DFT results

Task: estimate the r²SCAN+rVV10 shifted to the HSE06 gap result for cubic Fr2LiGdBr6 (Fm-3m).
Answer: onset of direct absorption at 10 per μm 6.32 eV, direct absorption at 589 nm 0.00 per μm and efficiency of an ideal solar cell 0.5 μm thick by direct absorption 0.0 %

Task: estimate the r²SCAN result for Ta3MoMn8 (P3m1).
Answer: field gradient Vzz (Mo) 3.70 ×10²¹ V/m², field gradient's asymmetry (Mo) 0.59, quadrupole coupling size (Mo) 1.97 MHz and highest NQR line (Mo) 0.557 MHz